TaNb2Ru5B2 (P4/mbm, tetragonal) by r²SCAN → states at the Fermi level 0.19 per eV per atom